{"compound": "OsPS", "space_group": "P2₁/c", "system": "hole-type charge carriers", "method": "r2SCAN with spin–orbit coupling", "remark": "The undoped crystal's own electrons and holes change the coefficient by 10 μV/K or more up to 10¹⁹ per cm³ at 900 K, and the second set's often at heavier doping and lower temperature too. Those values hang on the gap, and on giving electrons and holes the same relaxation time. r2SCAN usually makes a gap too narrow. HSE06 gives these bands a gap of 1.56 eV", "S (900 K, doping 1e+18 cm⁻³) [uV/K]": 304, "S (900 K, doping 1e+19 cm⁻³) [uV/K]": 583, "S (900 K, doping 1e+20 cm⁻³) [uV/K]": 403, "S (900 K, doping 1e+21 cm⁻³) [uV/K]": 206}
{"compound": "C12H16Br2N2Na2O7S2", "space_group": "C2", "system": "electrons", "method": "HSE06 with spin–orbit coupling", "remark": "The electrons are so heavy that they may hop rather than move in bands, which the calculation assumes", "S (900 K, doping 1e+18 cm⁻³) [uV/K]": -792, "S (900 K, doping 1e+19 cm⁻³) [uV/K]": -594, "S (900 K, doping 1e+20 cm⁻³) [uV/K]": -395, "S (900 K, doping 1e+21 cm⁻³) [uV/K]": -189}
{"compound": "chalcopyrite AlAs₂In", "space_group": "I4̄2d", "system": "hole-type charge carriers", "method": "HSE06 with spin–orbit coupling", "S (900 K, doping 1e+18 cm⁻³) [uV/K]": 654, "S (900 K, doping 1e+19 cm⁻³) [uV/K]": 456, "S (900 K, doping 1e+20 cm⁻³) [uV/K]": 267, "S (900 K, doping 1e+21 cm⁻³) [uV/K]": 120}
{"compound": "HgMg₃Te₄", "space_group": "P4̄3m", "system": "free carriers (electrons)", "method": "r2SCAN with spin–orbit coupling", "S (900 K, doping 1e+18 cm⁻³) [uV/K]": -480, "S (900 K, doping 1e+19 cm⁻³) [uV/K]": -287, "S (900 K, doping 1e+20 cm⁻³) [uV/K]": -123}
{"compound": "O₄PTb", "space_group": "I4₁/amd", "system": "free carriers (electrons)", "method": "r2SCAN with spin–orbit coupling", "S (900 K, doping 1e+18 cm⁻³) [uV/K]": -812, "S (900 K, doping 1e+19 cm⁻³) [uV/K]": -613, "S (900 K, doping 1e+20 cm⁻³) [uV/K]": -415, "S (900 K, doping 1e+21 cm⁻³) [uV/K]": -222}
{"compound": "Cu2In2SiS6", "space_group": "Cc", "system": "electrons", "method": "HSE06 with spin–orbit coupling", "S (900 K, doping 1e+18 cm⁻³) [uV/K]": -463, "S (900 K, doping 1e+19 cm⁻³) [uV/K]": -270, "S (900 K, doping 1e+20 cm⁻³) [uV/K]": -108}
{"compound": "InSbSeSn", "space_group": "R3m", "system": "hole-type charge carriers", "method": "r2SCAN with spin–orbit coupling", "remark": "The undoped crystal's own electrons and holes change the coefficient by 10 μV/K or more up to 10²⁰ per cm³ at 300 K, up to 10²⁰ at 600 K and up to 10²¹ at 900 K, and the second set's often at heavier doping and lower temperature too. Those values hang on the overlap, and on giving electrons and holes the same relaxation time. r2SCAN can close a real gap. HSE06 gives these bands no gap", "S (900 K, doping 1e+18 cm⁻³) [uV/K]": 23, "S (900 K, doping 1e+19 cm⁻³) [uV/K]": 26, "S (900 K, doping 1e+20 cm⁻³) [uV/K]": 49, "S (900 K, doping 1e+21 cm⁻³) [uV/K]": 59}
{"compound": "wurtzstannite Cu₂S₄SnZn", "system": "hole-type charge carriers", "method": "r2SCAN with spin–orbit coupling", "remark": "The undoped crystal's own electrons and holes change the coefficient by 10 μV/K or more up to 10¹⁹ per cm³ at 600 K and up to 10²⁰ at 900 K, and the second set's often at heavier doping and lower temperature too. Those values, of which some even have their sign reversed, hang on the gap, and on giving electrons and holes the same relaxation time. r2SCAN usually makes a gap too narrow. HSE06 gives these bands a gap of 1.22 eV", "S (900 K, doping 1e+18 cm⁻³) [uV/K]": -153, "S (900 K, doping 1e+19 cm⁻³) [uV/K]": 105, "S (900 K, doping 1e+20 cm⁻³) [uV/K]": 318, "S (900 K, doping 1e+21 cm⁻³) [uV/K]": 160}